First-principles data

crystal, space group, system, functional, electronic density of states near the Fermi level (within about 0.2 eV) [states/eV per atom]
NbTa2O6, P-3m1, +2.4% biaxial strain in the (0001) plane, WC, 0.486